Simulation summary

NbCoC₂ (P4/mmm) was studied in RPA@PBEsol (remark: doubtful: it includes the strain energy of another functional's geometry), where its mixing energy relative to NbC and CoC in the Fm3̄m structure equals 127.6 meV atom⁻¹.